DFT results

* As substituting for Si at the Σ19 (331)[1-10] symmetric tilt grain boundary in diamond-cubic Si, charge +1, GB area of 0.97 nm² per solute atom: HSE06 (remark: not checked against measurements; no finite-size charge correction) min E_seg vs. substitutional solute in bulk Si (E_seg < 0: segregation favored) -0.15 eV